Calculated properties

1. Cd2SeTe in Pm, No. 6, neutral vacant Te site (VTe) (site 1 of 3), cell size N_atoms = 24: hybrid DFT (HSE06) theoretical width of the largest electronic gap close to EF 1.541 eV, theoretical HOMO-LUMO gap 1.541 eV
2. NaKC2(010) in Pnma, No. 62, film 13.6 angstroms in thickness: DFT-PBEsol electron affinity (EA) 0.99 eV
3. IrTa in Pmma, No. 51: r2SCAN-L density of states within about 0.4 eV of the Fermi energy 0.762 states/eV per atom
4. SrB2PtO6 in R-3, Al substituting for B, 1 in 8: hybrid DFT (HSE06) theoretical width of the largest electronic gap close to EF 3.703 eV, theoretical HOMO-LUMO gap 3.703 eV